Computed values

| formula | symmetry | system | method | result |
|---|---|---|---|---|
| Cd2Ir2O7 pyrochlore | - | - | r²SCAN+rVV10 | crystallographic density D_x 9.33 g/cm³; energy above the convex hull of competing phases -64 meV per atom; atomisation energy per atom 4.52 eV atom⁻¹; density of states at the Fermi energy 0.44 per eV per atom |
| BaPb2(SO4)3 | P1 | - | HSE06 hybrid DFT | calculated energy gap 5.90 eV |
| Nb5InC2 | Immm | - | r2SCAN meta-GGA | compression modulus 204 GPa |
| Y5Pd2Te2 | Cmce | - | DFT (PBEsol) | atomic volume 25.4 A^3/atom |
| Ba4HfTi3O12 | I4mm | neutral oxygen vacancy (V_O), O-rich | r2SCAN meta-GGA | E_form 5.32 eV |
| sigma-phase Nb2Al | - | (301) surface | r2SCAN meta-GGA | surface energy γ 2.46 J/m² |
| In31GaN32 | Pm-3m | - | r²SCANh | atomic volume 12.4 A^3/atom |
| Cu2NiO4 | C2/c | - | r2SCAN meta-GGA | calculated minimum direct band gap 0.29 eV |